OFR2 run on TiAl2 (I41/amd) finished: formation energy = -0.45 eV/atom
r²SCAN run on DyMgNi4 (F-43m), hydrogen in an interstitial position (remark: 4f moments left out) finished: binding energy of a single interstitial H atom = 0.19 eV, lattice volume expansion due to a single hydrogen interstitial = 4.6 Å^3, total magnetic moment of the cell with one extra H atom relative to the pristine cell = -0.37 μ_B